DFT results

DFT (PBEsol) run on SnSi2Ge3 (space group Cm), (001)-plane biaxial strain: -2% finished: wavenumber of the lowest-lying optical phonon at the Brillouin zone centre (negative if imaginary) = 54.86 cm⁻¹
HSE06 hybrid DFT run on ordered In0.5Al0.5P (space group Pmmn) finished: E_f = -0.17 eV atom⁻¹